Formula  Symmetry  Method  Extinction coefficient k of the film at 193 nm  Film RI at 193 nm  Thickness giving an optical density (OD) of 3 at a wavelength of 193 nm [nm]
Mg$_{3}$Ga$_{2}$Si$_{2}$  No. 71  r²SCAN, with independent particles  2.28  0.53  51